Computed values

According to DFT (r2SCAN), YSc5Al4 (P4/mmm) has an absorption of a small sphere in water (400 to 700 nm) of 16 μm²/μm³ and an absorption of a small sphere in water (700 to 1350 nm) of 4.5 μm²/μm³.
At the DFT (r2SCAN) level, Lu3Pd5 (Cmcm) shows an absorption of a small sphere in water (400 to 700 nm) of 19 μm²/μm³ and an absorption of a small sphere in water (700 to 1350 nm) of 6.0 μm²/μm³.
At the DFT (r2SCAN) level, Hf6CoSi2 (P-62m) shows an absorption of a small sphere in water (400 to 700 nm) of 14 μm²/μm³ and an absorption of a small sphere in water (700 to 1350 nm) of 4.9 μm²/μm³.
According to DFT (r2SCAN), HfSiAs (P4/nmm) has an absorption of a small sphere in water (400 to 700 nm) of 10 μm²/μm³ and an absorption of a small sphere in water (700 to 1350 nm) of 7.2 μm²/μm³.
According to r²SCAN+rVV10, Sn3Se (Pmm2) has an absorption of a small sphere in water (400 to 700 nm) of 11 μm²/μm³ and an absorption of a small sphere in water (700 to 1350 nm) of 4.9 μm²/μm³.
According to DFT (r2SCAN), TiTa2Nb3 (C2/m) has an absorption of a small sphere in water (400 to 700 nm) of 16 μm²/μm³ and an absorption of a small sphere in water (700 to 1350 nm) of 3.4 μm²/μm³.
According to DFT (r2SCAN), Sc4CNS2 (P-3m1) has an absorption of a small sphere in water (400 to 700 nm) of 12 μm²/μm³ and an absorption of a small sphere in water (700 to 1350 nm) of 9.0 μm²/μm³.
According to DFT (r2SCAN), IrCuIn4 (I4/mcm) has an absorption of a small sphere in water (400 to 700 nm) of 17 μm²/μm³ and an absorption of a small sphere in water (700 to 1350 nm) of 4.8 μm²/μm³.
At the DFT (r2SCAN) level, Y4SiAs2Se (I-4m2) shows an absorption of a small sphere in water (400 to 700 nm) of 13 μm²/μm³ and an absorption of a small sphere in water (700 to 1350 nm) of 7.2 μm²/μm³.
At the r²SCAN+rVV10 level, La4SnS3 (I4/mmm) shows an absorption of a small sphere in water (400 to 700 nm) of 21 μm²/μm³ and an absorption of a small sphere in water (700 to 1350 nm) of 15 μm²/μm³.
At the DFT (r2SCAN) level, CuInGa5 (P4/mmm) shows an absorption of a small sphere in water (400 to 700 nm) of 3.9 μm²/μm³ and an absorption of a small sphere in water (700 to 1350 nm) of 1.1 μm²/μm³.
According to DFT (r2SCAN), LaMgPt2Ga (I-4m2) has an absorption of a small sphere in water (400 to 700 nm) of 22 μm²/μm³ and an absorption of a small sphere in water (700 to 1350 nm) of 4.9 μm²/μm³.
At the DFT (r2SCAN) level, LaMgAu4In2 (R-3m) shows an absorption of a small sphere in water (400 to 700 nm) of 18 μm²/μm³ and an absorption of a small sphere in water (700 to 1350 nm) of 3.4 μm²/μm³.
At the DFT (r2SCAN) level, SrAu10Zn2 (Fmmm) shows an absorption of a small sphere in water (400 to 700 nm) of 26 μm²/μm³ and an absorption of a small sphere in water (700 to 1350 nm) of 2.9 μm²/μm³.
At the r²SCAN+rVV10 level, La2Tc2Br (P6_3/mmc) shows an absorption of a small sphere in water (400 to 700 nm) of 11 μm²/μm³ and an absorption of a small sphere in water (700 to 1350 nm) of 3.9 μm²/μm³.
According to DFT (r2SCAN), AgSn2 (I4/mmm) has an absorption of a small sphere in water (400 to 700 nm) of 7.5 μm²/μm³ and an absorption of a small sphere in water (700 to 1350 nm) of 2.1 μm²/μm³.